Calculated properties

clean (110) facet of Mo, reaction MoO2Cl2 → MoOCl2* + O* at a full inhibitor layer of thiophene (bound by thiophene → C4H4S*; 2.6 per nm²), 10 Pa gas pressure, 1.54 nm² cell; transition-state theory on rev-vdW-DF2//r2SCAN+rVV10 (remark: not checked against measurements; the product can fall back, so it assumes a further step that takes 1 s; with estimated vibrations); base-10 logarithm of the per-site net rate in s⁻¹ at 250 °C, assuming no competing reactions: -7.3; base-10 logarithm of the per-site net rate in s⁻¹ at 400 °C, assuming no competing reactions: -6.4; base-10 logarithm of the per-site net rate in s⁻¹ at 550 °C, assuming no competing reactions: -7.8
hydrogen interstitial in low-density a-InGaZnO₄ with a density of 5.24 g cm⁻³, 4 sites averaged, 1 Ga around the site; HSE06 (remark: a learned potential made the glass; not checked against measurements; in r2SCAN it would probably ionise first at some sites; a larger cell would probably lower r2SCAN's barrier at some sites); easiest single-hop barrier for conversion of metal-bound hydrogen to hydroxyl, charge state -1: 1.30 eV
bare C54-TiSi2(001), C atom (bonded to 2 C and F) of intact adsorbed hexafluorobutadiene, coverage 0.64 per nm²; RPBE ΔSCF on r2SCAN+rVV10 geometries (remark: not checked against measurements; the thin slab distorts; the surface is metastable, as it has a lower form; at best metastable, as a reacted form is lower); core-level C 1s binding-energy shift (relative to C bonded to 2 C and F in gaseous C4F6, after adding the adsorbate-free surface's work function): -2.94 eV
C₂H₅* dissociation to C₂H₄* + H* at the (111) surface of iridium; harmonic transition-state theory on RPBE//rev-vdW-DF2; log10(k1/s⁻¹), forward step, T = 200 °C: 7.4; log10(k1/s⁻¹), forward step, T = 300 °C: 8.3; log10(k1/s⁻¹), forward step, T = 400 °C: 8.9; base-10 logarithm of the per-site reverse rate constant in s⁻¹ at 300 °C and unit coverages: 6.8
RP Ba₂ZrO₄, P42/ncm, fully optimized at zero pressure, axes referred to the Ruddlesden-Popper aristotype, a ≤ b; LDA (remark: this method missed its lab check; functionals give different space groups); a-axis lattice constant: 4.141 angstrom; lattice parameter b: 4.141 angstrom; cell length c: 13.208 angstrom; cell volume per formula unit: 113.25 Å3
amorphous In-Ga-O with In:Ga = 1:5, O atom (bonded to 2 In and 1 Ga; 2.77 Å from the defect) at an O vacancy holding two H (charge 0; as two H on metals; the missing O was bonded to 1 In and 3 Ga; nearest metals Ga at 2.1 Å, Ga at 2.1 Å, In at 2.3 Å, Ga at 2.8 Å and In at 3.5 Å); HSE06 on r2SCAN geometries (remark: such values missed their lab check; a learned potential made the glass); C_Q (e²qQ/h) of ¹⁷O: 5.21 MHz
gas-phase dissociative ionization e⁻ + MoO2Cl(NEt2) → MoOCl(NEt2) + O⁺ + 2 e⁻; ωB97M-V//ωB97X-D3(BJ) (remark: not checked against measurements; a ground state's spin is unsure); thermodynamic threshold energy at 0 K: 20.05 eV
In(CH₃)₃ + BH₃ → InH(CH₃)₂ + BH₂CH₃ (gas-phase ligand exchange); ωB97X-D3(BJ); entropy of reaction at 298 K and 1 bar: 9.8 J/(mol K); ΔZPE of reaction: 1.2 kJ mol⁻¹
gaseous dichlorobis(cyclopentadienyl)zirconium (ZrCp2Cl2), Zr atom (bonded to 2 Cl and 10 C), free gas-phase molecule; r2SCAN ΔSCF on r2SCAN+rVV10 geometries (remark: its lab check passed, but lacked some of these elements; its calibration, in a metal, may not carry over; less sure for a transition metal in a compound); Zr 3d5/2 ionization potential (IP, relative to vacuum, aligned to one experimental line): 187.14 eV
aqueous [Zn(C3H4N2)(OH)(H2O)3]⁺, trigonal bipyramidal, singlet, ligand bound by 1 ring N, protonated at ring N; ligand, in any protonation state: pyrazole; ωB97M-V/SMD//B3LYP-D4 with no outer waters; Zn–N(ring) Wiberg bond index: 0.19; WBO(Zn–OH): 0.26; minimum zinc–water Wiberg bond index: 0.07; largest Zn–O(water) Wiberg bond index: 0.11
amorphous Al₂O₃ with 7.2×10¹⁴ OH/cm², reaction [C4H12NSi]* + Mo(C6H6)2 → [C4H12NSi]Mo(C6H6)* + C6H6 at a full inhibitor layer of bis(dimethylamino)dimethylsilane (bound by SiMe2(NMe2)2 + H* → SiC4H12N* + C2H7N; 1.8 per nm²), 10 Pa gas pressure, 1.11 nm² cell; transition-state theory on r2SCAN+rVV10 (remark: not checked against measurements; a structure isn't fully relaxed; from a constrained structure, not a true saddle; one patch of a glass that a learned potential made; the slab has a lower form; the true top may be higher; with estimated vibrations); log10 of the probability of reaction per gas-surface collision at 250 °C: -20.7
gas-phase DI channel e⁻ + GeHF → 2e⁻ + GeH⁺ + F; CCSD(T)//ωB97X-D3(BJ) (remark: not checked against measurements); thermodynamic threshold energy at 0 K: 13.05 eV
transition state of the gas-phase reaction Ru(C2H5)Cp(CO) + HOSiH2OSiH2OH → RuH(OSiH2OSiH2OH)(C2H5)Cp(CO), singlet path; second reactant: a molecular model of a pair of neighbouring silanols; surface modeled: silica; ωB97X-D3(BJ); modulus of the imaginary frequency ω‡: 1162 cm-1; q_Hirshfeld (first reactant fragment): 0.29 e
vitreous HfO₂, reaction Hf-O + HCl → Hf-Cl + H-O of one molecule with one Hf-O bond, one representative scissile bond (2.12 Å), attacked Hf centre bound to 7 O, leaving-group O bound to 4 Hf at 97°, 103° and 104° to the scissile bond; r2SCAN on r2SCAN+rVV10 geometries (remark: the same calculation in r2SCAN+rVV10 missed its lab check on reaction energies; a learned potential made the glass; other bonds change too; the search is unsure in glasses with a metal; the molecule falls apart with no barrier; the attacked bond doesn't fully break; includes a lasting rearrangement of the glass); reaction energy relative to the gas-phase molecule and the pristine glass (negative = exothermic): 2.29 eV
surface-hydroxylated m-ZrO₂(1̄11) (4.5 OH_br/nm²), surface Zr atom (bonded to 6 O, and to O of the adsorbate; 1.7 Å below the adsorbate-free surface's top heavy atom) beside reacted acetic acid (split into C2H3O2 (on Zr) and H (on O)), 0.75 nm⁻² coverage; r2SCAN+rVV10 (remark: other products may be lower); distance from Zr to its nearest bonded O neighbour: 2.09 angstrom; longest Zr–O bond: 2.28 angstrom; Zr(surface)-O(adsorbate) bond distance: 2.18 angstrom
NEt3 adsorbed on bare β-Mo2N(001), coverage 0.69 per nm², intact; r2SCAN+rVV10 (remark: the surface is metastable, as it has a lower form); net atoms-in-molecules (Bader) charge on the adsorbate: -0.06 e; Δφ upon adsorption: -0.89 eV
bare MgO(100) surface, reaction MgCl2(TMEDA)* + 2 H* (on O) → Mg vacancy holding 2 H + MgCl2(TMEDA)(g) (TMEDA = tetramethylethylenediamine) at a top Mg atom (originally bonded to 5 O), cell area 1.41 nm²; ωB97M-V//r2SCAN+rVV10 (remark: not checked against measurements; a state may be metastable); ΔE_des of the etch product: 2.12 eV
bare RuAl(110) surface, surface Al atom (bonded to 6 Ru and 3 Al, and to O of the adsorbate; 0.1 Å above the adsorbate-free surface's top heavy atom) beside reacted MoOCl4 (split into Cl3MoO (on Al and Ru) and Cl (on Al and Ru)), 1.00 nm⁻² coverage; r2SCAN+rVV10 (remark: other products may be lower); distance from Al to its nearest bonded Ru neighbour: 2.51 angstrom; longest Al–Ru bond: 2.77 angstrom; shortest Al–Al bond: 2.95 angstrom; largest bonded Al–Al distance: 2.98 angstrom; Al(surface)-O(adsorbate) bond distance: 1.92 angstrom
gas-phase dissociation Ru(EtCp)Et(CO)2 → Ru(EtCp)Et(CO) + CO; r2SCAN-D4//ωB97X-D3(BJ) (remark: not checked against measurements); bond dissociation energy (BDE) at 0 K: 1.77 eV
RuO₄* → RuO₃* + O* on Ru(101̄5) precovered with 8.9 O/nm², A = 1.35 nm²; harmonic transition-state theory on rev-vdW-DF2 (remark: this method missed its lab check on clean surfaces' barriers; the barrier may be too high, as the path starts above the reactants' lowest state; the layer rearranges into a higher form than its reference, and a lower one may exist; the search may have missed a lower arrangement of the layer; the saddle is mainly another motion than the bond's breaking; may be too fast, as any rise to the separated fragments isn't counted); common logarithm of the reaction probability per surface collision from the gas phase at 300 °C, layer blocking not included: 0.0
(101) face of alpha-cristobalite SiO₂ carrying 4.9 hydroxyls per square nanometre as single silanols, Cl atom (in CHCl3MoO2; bonded to Mo; Cl-Mo 2.26 Å) of the adsorbed product of the step O-MoCl4* + HCOOH → O-MoCl3(O2CH)* + HCl (earlier: MoCl5 binds at O-H and loses Cl as HCl), 0.61 nm⁻² coverage; r2SCAN+rVV10 (remark: the product may have lower forms); z − z(top heavy atom of the adsorbate-free surface): 2.2 angstrom
transition state 2 of the Hf(OH)₃-OHf(OH)₃ + HF₂⁻ reaction in aqueous solution (Hf–O scission, cluster model of HfO₂), 2 further explicit waters, etchant at 1 mol/L, a path on which the metal first binds the new group; at this point: H transfer; B3LYP-D4/C-PCM; Hf–O_LG distance (LG: leaving group): 2.148 angstrom; modulus of the imaginary frequency ωi: 226 cm-1
Si₀.₅Ge₀.₅(100)(2×1) with one F per dimer atom, etch step (*Si)2(*SiF)GeF → the surface without it + GeF2(g) (GeF2 leaving, with its neighbour's F), reactant-state bonds at one Ge centre: r(Ge–F) = 1.74 Å, r(Ge–Si) = 2.40/2.41/2.46 Å, cell area = 1.22 nm²; rev-vdW-DF2//r2SCAN+rVV10 (remark: r2SCAN+rVV10 missed its lab check on barriers; for the first to leave a perfect terrace; one random arrangement of the alloy; other bonds change too; the products lie above the transition state; the saddle covers only part of the step); overall activation energy with desorption included, taken as the largest climb from any state to a later one: 3.37 eV
monoclinic hafnium zirconate (Pc), N substitutional on O, polar orthorhombic phase, Hf and Zr in alternate (001) planes, charge 0, spin 1/2, on the O site with 2 Hf and 1 Zr at a mean 2.11 Å, about C1 symmetry, nucleus: O with 2 Hf at 2.13 to 2.26 Å and 2 Zr at 2.13 to 2.28 Å, 2.84 Å from the atom with the most spin; HSE06 (remark: this charge is never the stable one); isotropic ¹⁷O hyperfine constant A_iso: -6.91 MHz; axial component of the ¹⁷O hyperfine tensor, (A∥ − A_iso)/2: -3.83 MHz; eQV_zz/h at the ¹⁷O nucleus: -1.19 MHz; ηQ: 0.60; integrated spin magnetization in the atom's Voronoi volume: 0.023 electrons; l = 0 projected spin population in the atom's PAW sphere: 0.001 electrons
polar orthorhombic (Pca21) ZrO2 with Sc on 6.25% of the cation sites and compensating vacancies on 1.56% of the O sites, stress-free, one quasi-random Zr30Sc2O63 cell; HSE06 (remark: not checked against measurements); calculated bandgap energy (counting any defect levels): 5.01 eV
the gas-phase dissociation Ir(O)H2 → IrH2 + O; CCSD(T)//ωB97X-D3(BJ) (remark: not checked against measurements; some of this molecule's thresholds have a large triples correction); bond dissociation energy (BDE) at 0 K: 4.51 eV
a-WO₃ with 4.1 OH/nm² (W native oxide model), (dimethylamino)trimethylsilane adsorbed, 10 Pa gas pressure, 1.46 nm² cell; transition-state theory on HSE06-D3(BJ)//r2SCAN+rVV10 (remark: not checked against measurements; one patch of a glass that a learned potential made); log10 θ_mol,eq (fractional, non-reactive) at 250 °C: -10.6
CI + F⁻ channel of DEA to gaseous CFI; PBE0-D3(BJ)//ωB97X-D3(BJ) (remark: not checked against measurements); thermodynamic threshold energy at 0 K: 1.68 eV
Si(100)-(2×1):Cl with Cl–Si–Si–Cl dimers, F atom (bonded to Hf; F-Hf 1.88 Å; one of 3 alike) of intact adsorbed HfF4, 0.85 nm⁻² coverage; HSE06 ΔSCF on r2SCAN+rVV10 geometries (remark: not checked against measurements; at best metastable, as a reacted form is lower); F 1s binding energy minus that of F bonded to Hf in gaseous HfF₄: -2.17 eV
cubic yttrium sesquioxide (Ia3̄), missing Y atom, charge -2, spin 1/2, on the Y site with 6 O at a mean 2.28 Å, about C1 symmetry, nucleus: Y with 6 O at 2.24 to 2.30 Å, 4.37 Å from the atom with the most spin; DD-PBE0 on HSE06 geometries (remark: this charge is never the stable one; the isotropic part lacks core polarization); ⁸⁹Y isotropic hyperfine coupling constant: -1.13 MHz; A_dip(⁸⁹Y) (A∥ = A_iso + 2A_dip): -0.24 MHz
amorphous form of ZrF₄, reaction Zr* + 4 F* + SiCl4(g) → Zr vacancy + ZrF3Cl(g) + SiFCl3(g) at a top Zr atom (originally bonded to 6 F), cell area 1.39 nm²; HSE06-D3(BJ)//r2SCAN+rVV10 (remark: r2SCAN+rVV10 missed its lab check on which materials etch; one site of one small amorphous model); net reaction energy per atom removed: 2.44 eV
gas-phase reaction YFCl2 → YCl2 + F; a collision-limit estimate on ωB97M(2)//PBE0-D3(BJ) (remark: not checked against measurements); log10 k∞ (s⁻¹), upper bound, 200 °C: -55.1; log10 k∞ (s⁻¹), upper bound, 300 °C: -42.6; log10 k∞ (s⁻¹), upper bound, 400 °C: -33.8